First-principles data

[HSE06] Mg3Pt2Cu in P4/mmm: wavenumber of the lowest-lying optical phonon at the Brillouin zone centre (negative if imaginary) = 74.33 cm^-1
[GGA-PBEsol] monoclinic PbSnNb₁₀ in C2/m, -2.25% strain applied along the [100] axis: wavenumber of the lowest-lying optical phonon at the Brillouin zone centre (negative if imaginary) = 62.46 cm^-1
[HSE06+D3] rhombohedral ZrTeHBr in R3m: wavenumber of the lowest-lying optical phonon at the Brillouin zone centre (negative if imaginary) = 108.8 cm^-1
[HISS] T′-La2CuO4 in I4/mmm, +2% biaxial strain in the (110) plane: wavenumber of the lowest-lying optical phonon at the Brillouin zone centre (negative if imaginary) = 113.3 cm^-1